When an O atom (bonded to 2 In and 1 Ga at 1.84 to 2.08 Å) in underdense amorphous InGaZnO4 of density 4.75 g/cm³ (defect-free, quenched sample 2) is calculated with LAK on r2SCAN geometries (remark: such values missed their lab check; a learned potential made the glass), the ¹⁷O quadrupole coupling C_Q (eQV_zz/h) is 4.24 MHz.